At the r2SCAN+SOC level, hexagonal Na₃Sr₃GaP₄ in No. 186 shows a spin splitting of the valence band of 0.00 meV and a conduction-electron spin splitting of 0.00 meV.
According to r2SCAN+SOC, orthorhombic K₂TlVO₄ in No. 59 has a spin splitting of the valence band of 0.00 meV, a valence-band spin-splitting strength α_v of 0.00 eV Å, a conduction-electron spin splitting of 0.00 meV and a spin-splitting parameter α of the conduction band of 0.00 eV Å.
According to r2SCAN+U shifted to the HSE06 gap, tetragonal CaMg₆NiO₈ in No. 123 has a long-wavelength refractive index of 1.77, an ion-clamped dielectric constant of 3.14, a real part of the complex refractive index at 589 nm of 1.79, a double refraction at long wavelengths of 0.028, an optical birefringence at 589 nm of 0.033 and an Abbe number V_d of 47.
At the DFT (r2SCAN) level, monoclinic La₂Ta₃Si₄ in No. 14 shows a CIELAB lightness of 75, a color coordinate a* of 0.00, a CIE 1976 b* coordinate of 2 and a C* (CIELAB color) of 2.
At the r2SCAN+rVV10 level, orthorhombic LaSc₂Te₄ in No. 63 shows an average interband ε₂ between 800 and 2500 nm of 6.1.
According to hybrid DFT (HSE06), monoclinic Tl₃CrSb₂Te₆ in No. 12 has a calculated band gap of 0.08 eV.
According to r2SCAN+U, triclinic K₂PuCl₄F₂ in No. 2 has an occupation n_3p per Cl atom of 5.5, an occupied Cl 3p band centre relative to the VBM of -1.33 eV, an occupation n_2p per F atom of 5.5 and an occupied F 2p band centre relative to the VBM of -3.39 eV.
According to DFT (r2SCAN), orthorhombic CsSb(SO₄)₂ in No. 19 has a bulk modulus B_0 of 22 GPa.